Simulation summary

- NiVSb$_{2}$ in P6$_{3}$/mmc: HSE wavenumber of the lowest-lying optical phonon at the Brillouin zone centre (negative if imaginary) 81.71 cm^-1
- Cs$_{2}$HfF$_{4}$Cl$_{2}$ in C2/m: GGA-PBEsol wavenumber of the lowest-lying optical phonon at the Brillouin zone centre (negative if imaginary) 27.30 cm^-1
- TaNb$_{5}$C$_{3}$Te$_{6}$ in Cm: rVV10 wavenumber of the lowest-lying optical phonon at the Brillouin zone centre (negative if imaginary) 73.92 cm^-1
- SiGe$_{8}$C in R3m: MACE-MPA-0 (machine-learned potential) wavenumber of the lowest-lying optical phonon at the Brillouin zone centre (negative if imaginary) 43.03 cm^-1
- La$_{2}$InGaC$_{2}$O$_{2}$ in P3m1: r²SCAN wavenumber of the lowest-lying optical phonon at the Brillouin zone centre (negative if imaginary) 68.07 cm^-1
- K$_{3}$O$_{4}$F in I4/mmm: SevenNet-0 (machine-learned potential) wavenumber of the lowest-lying optical phonon at the Brillouin zone centre (negative if imaginary) 27.56 cm^-1
- Co$_{6}$Ge$_{5}$Al in Cmmm: GGA-PBEsol wavenumber of the lowest-lying optical phonon at the Brillouin zone centre (negative if imaginary) 108.7 cm^-1
- NaRa$_{2}$ReO$_{6}$ in Fm$\bar{3}$m: GGA-PBEsol wavenumber of the lowest-lying optical phonon at the Brillouin zone centre (negative if imaginary) 50.00 cm^-1
- CaInSn in P6$_{3}$/mmc: SevenNet-0 (machine-learned potential) wavenumber of the lowest-lying optical phonon at the Brillouin zone centre (negative if imaginary) -56.30 cm^-1
- Pt$_{2}$NiCu$_{3}$ in C2/m: GGA-PBEsol wavenumber of the lowest-lying optical phonon at the Brillouin zone centre (negative if imaginary) 90.97 cm^-1
- Ga$_{4}$AlInN$_{6}$ in Cmmm, under uniaxial strain of +1.6% in the [001] direction: GFN1-xTB (tight binding) wavenumber of the lowest-lying optical phonon at the Brillouin zone centre (negative if imaginary) -106.2 cm^-1
- TiNbInC in P$\bar{3}$m1: GGA-PBEsol wavenumber of the lowest-lying optical phonon at the Brillouin zone centre (negative if imaginary) 67.52 cm^-1
- TaNbSe$_{8}$ in P422: PET-OMat-S (machine-learned potential) wavenumber of the lowest-lying optical phonon at the Brillouin zone centre (negative if imaginary) 98.27 cm^-1
- BaBiSbO$_{6}$ in P312: SevenNet-0 (machine-learned potential) wavenumber of the lowest-lying optical phonon at the Brillouin zone centre (negative if imaginary) 85.17 cm^-1
- C2H6IP in Pbca: PET-OMAD-S+D3(BJ) (machine-learned potential) wavenumber of the lowest-lying optical phonon at the Brillouin zone centre (negative if imaginary) -51.10 cm^-1
- Hf4Pt4InGaSb2 in I-4: PET-OMat-S (machine-learned potential) wavenumber of the lowest-lying optical phonon at the Brillouin zone centre (negative if imaginary) 90.56 cm^-1
- Zr$_{3}$Zn$_{4}$Si$_{2}$ in P$\bar{6}$2m: PET-OMAD-S (machine-learned potential) wavenumber of the lowest-lying optical phonon at the Brillouin zone centre (negative if imaginary) 106.2 cm^-1
- Ta$_{3}$NiO$_{8}$ in Cm: MACE-MPA-0 (machine-learned potential) wavenumber of the lowest-lying optical phonon at the Brillouin zone centre (negative if imaginary) 45.20 cm^-1
- AuBiO$_{2}$ in P6$_{3}$/mmc: MACE-MPA-0 (machine-learned potential) wavenumber of the lowest-lying optical phonon at the Brillouin zone centre (negative if imaginary) 21.07 cm^-1
- Ag$_{5}$Co$_{2}$S$_{4}$Br in Imm2: PET-OMat-S (machine-learned potential) (remark: doubtful: it relaxed to a cell whose proportions differ from the given one's by over 8%) wavenumber of the lowest-lying optical phonon at the Brillouin zone centre (negative if imaginary) -113.0 cm^-1
- Nb$_{3}$C in Cmcm: PET-OMat-S (machine-learned potential) wavenumber of the lowest-lying optical phonon at the Brillouin zone centre (negative if imaginary) 118.5 cm^-1
- Cd$_{2}$Zn$_{3}$SSe$_{4}$ in R3m: Stillinger-Weber (force field) wavenumber of the lowest-lying optical phonon at the Brillouin zone centre (negative if imaginary) 40.58 cm^-1
- Hf2Mn3Fe in R-3m: SevenNet-l3i5 (machine-learned potential) wavenumber of the lowest-lying optical phonon at the Brillouin zone centre (negative if imaginary) 98.68 cm^-1
- In$_{7}$As$_{3}$Sb$_{4}$ in R3: PET-MAD-S 1.6 (machine-learned potential) wavenumber of the lowest-lying optical phonon at the Brillouin zone centre (negative if imaginary) 47.72 cm^-1
- Sc$_{3}$Pd$_{2}$Cu in P$\bar{3}$m1: MACE-MPA-0 (machine-learned potential) wavenumber of the lowest-lying optical phonon at the Brillouin zone centre (negative if imaginary) 54.34 cm^-1
- BaMgTe$_{2}$ in P4/mmm: vdW-DF-C09 wavenumber of the lowest-lying optical phonon at the Brillouin zone centre (negative if imaginary) -82.53 cm^-1
- MgIr$_{2}$Sn$_{2}$ in P$\bar{3}$m1: SevenNet-l3i5 (machine-learned potential) wavenumber of the lowest-lying optical phonon at the Brillouin zone centre (negative if imaginary) 66.85 cm^-1
- Pt2Cu4Al in R3m: PET-OMat-S (machine-learned potential) wavenumber of the lowest-lying optical phonon at the Brillouin zone centre (negative if imaginary) 32.17 cm^-1
- FeNi$_{2}$ in P$\bar{3}$m1: GGA-PBEsol wavenumber of the lowest-lying optical phonon at the Brillouin zone centre (negative if imaginary) 124.6 cm^-1
- Zn2HgBeTe2Se2 in P1, #1: MACE-MPA-0 (machine-learned potential) wavenumber of the lowest-lying optical phonon at the Brillouin zone centre (negative if imaginary) 41.95 cm^-1
- Hf3V5Zn2 in Amm2: PET-OMat-S (machine-learned potential) wavenumber of the lowest-lying optical phonon at the Brillouin zone centre (negative if imaginary) 41.82 cm^-1
- HfRuGa$_{2}$ in Cmcm: SevenNet-0 (machine-learned potential) (remark: doubtful: it relaxed to a cell whose proportions differ from the given one's by over 8%) wavenumber of the lowest-lying optical phonon at the Brillouin zone centre (negative if imaginary) -32.29 cm^-1